Simulation summary

With LC-ωPBE, we obtain for AuC6F5 (Cmcm) a calculated VBM–CBM gap of 7.51 eV.
With MS0, we obtain for trigonal NaAlW2O8 (sodium aluminum tungsten oxide) (P-3m1, trigonal) a calculated VBM–CBM gap of 4.83 eV.
Calculations on trigonal PbMg5Se4Te2 (P3m1, trigonal) with PBEsol+D3 yield a calculated VBM–CBM gap of 1.37 eV.
With r2SCAN+D3(BJ), we obtain for SnO (Pmn21) (-1% biaxial strain in the (100) plane) a calculated VBM–CBM gap of 1.60 eV. Measurements on unstrained SnO (P4/nmm) find a band gap of 0.7 eV.
Calculations on famatinite-type Cu3AsSe4 with v2-sregTM yield a calculated VBM–CBM gap of 0.00 eV. Experiment gives Cu3AsSe4 (I-42m) a band gap of 0.88 eV (298 K).
With B1WC, we obtain for triclinic C10H10Au2Cl2N2Se2 (P-1, triclinic) a calculated VBM–CBM gap of 3.05 eV.
Calculations on ScInGa2N4 (P4/mmm) with SCAN+rVV10 yield a calculated VBM–CBM gap of 0.00 eV.
Calculations on rhombohedral CaSb2RuO6 (R3, rhombohedral) (-4.5% strain applied along the [0001] axis) with rVV10 yield a calculated VBM–CBM gap of 0.00 eV.
Calculations on TaW7 (P4/mmm) with DFT-HSE06 yield a calculated VBM–CBM gap of 0.00 eV.
With DFT-HSE06, we obtain for orthorhombic CdSnSSe (Pmm2, orthorhombic) a calculated VBM–CBM gap of 0.00 eV.
With DFT-HSE06, we obtain for rhombohedral Pd-Cu-In compound Pd3Cu2In2 (R-3m, rhombohedral) ((0001) in-plane biaxial strain of -0.5%) a calculated VBM–CBM gap of 0.00 eV.
With DFT-PBEsol, we obtain for MgZrHg (P4/nmm) (on the lattice of MgZrZn) a calculated VBM–CBM gap of 0.00 eV.
With DFT-HSE06, we obtain for tetragonal TiNbN2 (titanium niobium nitride) (P4/mmm, tetragonal) ((001) in-plane biaxial strain of -0.8%) a calculated VBM–CBM gap of 0.00 eV.
Calculations on TiSi3VC5 (P3m1) with GAM yield a calculated VBM–CBM gap of 0.00 eV.
With MS2, we obtain for C10H4N2S2 (P-1) (-1% biaxial strain in the (010) plane) a calculated VBM–CBM gap of 2.03 eV.
With DFT-r2SCAN, we obtain for Zn8S5Se2Te (P3m1) (-1.5% biaxial strain in the (0001) plane) a calculated VBM–CBM gap of 0.58 eV.
Calculations on monoclinic BiBr3 (bismuth bromide) (P21/c, monoclinic) (+1% strain applied along the [010] axis) with rev-vdW-DF2 yield a calculated VBM–CBM gap of 2.59 eV.
With DFT-r2SCAN, we obtain for rock-salt HfN ([111] axis strained by +2.4%, remaining dimensions unchanged) a calculated VBM–CBM gap of 0.00 eV. Measurements on unstrained HfN (Fm-3m) find a band gap of 0 eV (a metal, no gap).
Calculations on rhombohedral Y-Ru-Cu compound Y2Ru3Cu (R-3m, rhombohedral) with DFT-HSE06 yield a calculated VBM–CBM gap of 0.00 eV.
Calculations on tetragonal Tm-Pd-Pt-Bi compound Tm2PdPtBi2 (P-4m2, tetragonal) (lattice fixed to that of Tm2PdPtSb2) with DFT-PBEsol yield a calculated VBM–CBM gap of 0.00 eV.
With HSE12s, we obtain for rhombohedral TiNb2WC4 (titanium niobium tungsten carbide) (R3m, rhombohedral) a calculated VBM–CBM gap of 0.00 eV.
Calculations on InVO4-V ((001) in-plane biaxial strain of +2.4%) with DFT-HSE06 yield a calculated VBM–CBM gap of 3.01 eV.
Calculations on Ca3MgMo4O16 (C2) (+1.5% shear strain between [001] and [010]) with DFT-r2SCAN yield a calculated VBM–CBM gap of 3.14 eV.
With DFT (LDA), we obtain for monoclinic Mg3Cd2HgTe6 (magnesium cadmium mercury telluride) (Cm, monoclinic) (+1.5% strain applied along the [100] axis) a calculated VBM–CBM gap of 0.95 eV.
With DFT-HSE06, we obtain for rhombohedral Ga2Al3N3P2 (R3m, rhombohedral) a calculated VBM–CBM gap of 0.00 eV.
With DFT (LDA), we obtain for tetragonal Mg2AgAlTe4 (magnesium silver aluminum telluride) (I-42m, tetragonal) ((100) in-plane biaxial strain of -0.5%) a calculated VBM–CBM gap of 1.55 eV.
Calculations on orthorhombic GaNbF8 (gallium niobium fluoride) (Cmmm, orthorhombic) with evGW0@r2SCAN yield a calculated VBM–CBM gap of 8.48 eV.
Calculations on rhombohedral ScGaN2 (scandium gallium nitride) (R-3m, rhombohedral) with WC yield a calculated VBM–CBM gap of 1.35 eV.
Calculations on orthorhombic W-Co-Ag compound W2CoAg (Pmm2, orthorhombic) with revTPSS yield a calculated VBM–CBM gap of 0.00 eV.
With DFT-r2SCAN, we obtain for orthorhombic Fe-Pt-Pd-Ir compound FePtPd3Ir3 (Pmm2, orthorhombic) (up-up-down spin configuration) a calculated VBM–CBM gap of 0.00 eV.
With DD-r2SCANH, we obtain for tetragonal Cs2SI2Br4 (I4/mmm, tetragonal) a calculated VBM–CBM gap of 2.54 eV.
Calculations on La2Co2ZnCd (P-3m1) with DFT-r2SCAN yield a calculated VBM–CBM gap of 0.00 eV.